Calculated properties

Q: What does DFT (r2SCAN) give for a Ga atom (bonded to 4 O; to 5 O without the defect; 3.59 Å from the defect) at an O vacancy holding one H (charge +1; as H on metal; the missing O was bonded to 3 In and 1 Zn; nearest metals Zn at 2.1 Å, In at 2.1 Å, In at 2.6 Å, In at 2.8 Å and Ga at 3.0 Å) in InGaZnO₄ (amorphous) (remark: such values missed their lab check; a learned potential made the glass; the structure isn't a minimum in HSE06)?
A: The C_Q(⁷¹Ga) is -30.3 MHz and the η (EFG) is 0.57.

Q: What does LAK on r2SCAN geometries give for a Ga atom (bonded to 5 O; 2.62 Å from the defect) at an O vacancy holding two H (charge +2; as one H on metal and a hydroxyl; the missing O was bonded to 2 In, 1 Ga and 1 Zn; nearest metals Ga at 1.7 Å, In at 2.2 Å, Zn at 2.6 Å, In at 2.7 Å and Ga at 3.7 Å) in a-InGaZnO (In:Ga:Zn = 1:3:2) (remark: such values missed their lab check; a learned potential made the glass)?
A: The C_Q(⁷¹Ga) is 16.1 MHz.

Q: What does HSE06 on r2SCAN geometries give for a Ga atom (bonded to 4 O and 1 H; to 5 O without the defect; 1.64 Å from the defect) at an O vacancy holding one H (charge -1; as H on metal; the missing O was bonded to 3 Ga; nearest metals Ga at 1.6 Å, Ga at 1.9 Å, Ga at 2.4 Å, Ga at 3.2 Å and Ga at 3.5 Å) in amorphous Ga2O3 (remark: such values missed their lab check; a learned potential made the glass; metals trap two of the electrons, and in HSE06 such forms are almost never as stable as charge +1)?
A: The C_Q(⁷¹Ga) is 16.7 MHz.